Simulation summary

At the hybrid DFT (HSE06) level, Br(Ge) in zinc blende Ge0.5Si0.5 (ordered cell, defect charge +1) (remark: rough, as its electronic state depends on the k-points; rough, as an atom is too loosely held to be harmonic) shows a Br–Si bond-stretching stiffness for each of the 4 Si atoms closest to Br of 0.0 eV/Å².